Computed values

We ran r²SCAN on BaS3Sn (Imma, No. 74) and found that its magnetic moment per atom is 0.00 Bohr magnetons per atom.
When Cu2O4W (C2/c, No. 15) is calculated with r²SCAN+rVV10, the magnetic moment per atom is 0.00 Bohr magnetons per atom.
We ran r²SCAN+rVV10 on PbPdTe (P213, No. 198) and found that its magnetic moment per atom is 0.00 Bohr magnetons per atom.
When Ba2IrPt2B2 (C2/m) is calculated with r²SCAN, the magnetic moment per atom is 0.00 Bohr magnetons per atom.
We ran r²SCAN on Co2F7 (P1, No. 1) and found that its magnetic moment per atom is 0.56 Bohr magnetons per atom.
When CoGeNa3O5 (P21, No. 4) is calculated with r²SCAN+U, the magnetic moment per atom is 0.00 Bohr magnetons per atom.
When BF4K (Cmcm, No. 63) is calculated with r²SCAN0, the magnetic moment per atom is 0.00 Bohr magnetons per atom.
When OsSiTi2 (F-43m, No. 216) is calculated with GGA-PBE, the magnetic moment per atom is 0.49 Bohr magnetons per atom.
We ran GGA-PBE on Mg6Co7 (R-3m) and found that its magnetic moment per atom is 0.00 Bohr magnetons per atom.
When defect chalcopyrite Al2CdSe4 (I-4, No. 82) is calculated with r²SCAN+rVV10, the magnetic moment per atom is 0.00 Bohr magnetons per atom.
When BaHfTe3 (P63/mmc) is calculated with HSEsol, the magnetic moment per atom is 0.00 Bohr magnetons per atom.
We ran GGA-PBE on O6WY2 (P42/mnm, No. 136) and found that its magnetic moment per atom is 0.00 Bohr magnetons per atom.